{"formula": "Al2GeTe", "sg": "I-42d, #122", "xc": "DFT-HSE06", "HSE06 bulk modulus [GPa]": 55.5, "shear modulus calculated with the HSE06 hybrid functional [GPa]": 32, "HSE06 Young's modulus [GPa]": 81}
{"formula": "STeY2", "sg": "R3m, #160", "xc": "DFT-HSE06", "HSE06 bulk modulus [GPa]": 80.5, "shear modulus calculated with the HSE06 hybrid functional [GPa]": 50, "HSE06 Young's modulus [GPa]": 125}
{"formula": "N2OTiZn2", "sg": "Cmc21, #36", "xc": "DFT-HSE06", "HSE06 bulk modulus [GPa]": 120.9, "shear modulus calculated with the HSE06 hybrid functional [GPa]": 52, "HSE06 Young's modulus [GPa]": 137}
{"formula": "Cu2Ga2STe3", "sg": "C2, #5", "xc": "HSE06+D3", "HSE06 bulk modulus [GPa]": 66, "shear modulus calculated with the HSE06 hybrid functional [GPa]": 30, "HSE06 Young's modulus [GPa]": 78, "mean sound velocity vm [km/s]": 2.522, "modulus of rigidity for the most compliant shear plane and direction [GPa]": 18.3}
{"formula": "Gd2Cu(SO4)2(TeO3)2", "sg": "P-1", "xc": "DFT-HSE06", "HSE06 bulk modulus [GPa]": 44, "shear modulus calculated with the HSE06 hybrid functional [GPa]": 29, "HSE06 Young's modulus [GPa]": 72}
{"formula": "CaCrLaO6V", "sg": "Pc, #7", "xc": "DFT-HSE06", "HSE06 bulk modulus [GPa]": 193.6, "shear modulus calculated with the HSE06 hybrid functional [GPa]": 102, "HSE06 Young's modulus [GPa]": 260}
{"formula": "Rb2WS4", "sg": "Pnma", "xc": "DFT-HSE06", "HSE06 bulk modulus [GPa]": 12, "shear modulus calculated with the HSE06 hybrid functional [GPa]": 6, "HSE06 Young's modulus [GPa]": 17}
{"formula": "Cd4TeSe3", "sg": "P-43m", "xc": "HSE06+D3", "HSE06 bulk modulus [GPa]": 54, "shear modulus calculated with the HSE06 hybrid functional [GPa]": 15, "HSE06 Young's modulus [GPa]": 41, "mean sound velocity vm [km/s]": 1.796, "modulus of rigidity for the most compliant shear plane and direction [GPa]": 8.3}